* PdAuAg4 [C2/m], neutral Au-on-Pd antisite, 36-atom cell: r²SCAN+rVV10+SOC density of states within about 0.4 eV of the Fermi level 0.280 states/eV per atom
* A15 W3Si [Pm-3n]: r2SCAN meta-GGA lattice constant a 4.913 Å; vs measured: a = 4.91 Å (A15)
* K2NbCl6 (10-10) surface [P-3m1], 11.9 Å film: HSE06 hybrid DFT work function 3.70 eV
* MnAsS4, silicon-on-arsenic substitution in a sheet, 1 in 6: GGA-PBEsol work function 5.60 eV
* GeGa2O4 [Ama2], nitrogen-on-oxygen substitution (site 1 of 3), 1 in 24: GGA-PBEsol computed widest gap near the Fermi level 2.490 eV, computed gap between filled and empty levels 0.370 eV
* Sc5NiAg4 [P4/mmm]: DFT-LDA (remark: doubtful: it includes the strain energy of another functional's geometry) formation energy -0.34 eV/atom
* SrScSb [I4/mmm], hafnium-on-scandium substitution, 1 in 10: HSE06 hybrid DFT density of states within about 0.4 eV of the Fermi level 0.762 states/eV per atom
* InGa2Sb3 [C2221], (110) surface, 12.0 Å film: HSE06 hybrid DFT density of states within about 0.2 eV of the Fermi level 0.338 states/eV per atom
* Ge5Si7 [P2], neutral Si vacancy (site 2 of 5), 48-atom cell, Ge-rich: GGA-PBEsol formation energy 2.99 eV
* UMoC2 (0 0 1) surface [Pnma], 16.5 Å film: r2SCAN meta-GGA work function 4.81 eV
* FeSi-type PtAl, iridium-on-platinum substitution, 1 in 16: r2SCAN meta-GGA substitution energy 0.69 eV
* RhNiCu2 (11-20) surface [R-3m], 5.1 Å film: r2SCAN meta-GGA density of states within about 0.2 eV of the Fermi level 0.795 states/eV per atom, spin polarisation near the Fermi level -65.86 %, largest spin moment on one atom 1.086 μB
* HfTiN [P3m1], neutral interstitial titanium, 27-atom cell, from the pure elements: DFT-LDA (remark: doubtful: it includes the strain energy of another functional's geometry) formation energy 2.67 eV
* ZrPd4Al3 (10-10) surface [R-3m], 5.0 Å film: r2SCAN meta-GGA work function 4.34 eV
* Pt8PdAl2 (1 0 0) surface [C2/m], 13.3 Å film: PET-MAD-S 1.6 (machine-learned potential) surface energy 2.07 J/m2
* Ca3BiO6 [R-3], neutral Ca-on-Bi antisite (site 1 of 2), 40-atom cell, from the pure elements: MACE-MPA-0 (machine-learned potential) formation energy 1.84 eV
* Cs2MoCl4I2 [I4/mmm]: r2SCAN meta-GGA largest spin moment on one atom 1.500 μB
* LiAg3Ru2O6 (0 1 0) surface [C2/m], 8.9 Å film: BEEF-vdW net magnetic moment 0.20 μB/atom
* V2W3C2N3 [P3m1], oxygen-on-nitrogen substitution (next to 6 W), 1 in 12: BEEF-vdW (remark: doubtful: it includes the strain energy of another functional's geometry) substitution energy 0.20 eV
* Pd4AuIn (1 0 0) surface [C2/m], 16.8 Å film: DFT-LDA (remark: doubtful: it includes the strain energy of another functional's geometry) surface energy 1.93 J/m2
* BaZnGa [P-6m2], Li substituting for Ga, 1 in 8: optB88-vdW density of states within about 0.4 eV of the Fermi level 0.839 states/eV per atom
* Sn5Ge9 [Cm], neutral germanium-on-tin antisite defect (site 5 of 5), 42-atom cell: HSE06 hybrid DFT density of states within about 0.4 eV of the Fermi level 0.039 states/eV per atom
* Ti3AuC [Pm-3m], neutral vacant carbon site, 40-atom cell: r2SCAN meta-GGA mean outward shift of the defect site's first shell of neighbours 0.018 Å, largest shift of a host atom 0.018 Å
* SrI2 [R-3m], selenium-on-iodine substitution (site 2 of 2), 1 in 16: r²SCAN+D3(BJ) (remark: doubtful: two programs disagree under rVV10) largest spin moment on one atom 0.713 μB
* Hf3Ti3Ge2Si (10-10) surface [P-62m], 6.0 Å film: optB86b-vdW work function 4.01 eV
* Cs4RbCuO2Se [P4/mmm]: DSH computed widest gap near the Fermi level 3.961 eV, computed gap between filled and empty levels 3.961 eV
* CsClF2 [Pnnm], neutral vacant chlorine site, 32-atom cell: GGA-PBEsol net spin moment of the cell 1 μB, largest spin moment on one atom 0.216 μB
* CaPdNiP2 (1 0 0) surface [I-4m2], 4.0 Å film: MS-B86bl density of states within about 0.2 eV of the Fermi level 0.260 states/eV per atom
* ZnInAsTe (11-20) surface [R3m], 4.3 Å film: DFT-LDA (remark: doubtful: it includes the strain energy of another functional's geometry) surface energy 0.50 J/m2
* NiAl2 [C2/m]: r2SCAN meta-GGA formation energy -0.29 eV/atom
* Ru2Si (0 1 0) surface [Pnma], 8.0 Å film: GGA-PBEsol surface energy 2.56 J/m2
* In2AlP3 (0 1 0) surface [Cm], 6.1 Å film: PBEsol+D3(BJ) (remark: doubtful: it includes the strain energy of another functional's geometry) surface energy 1.10 J/m2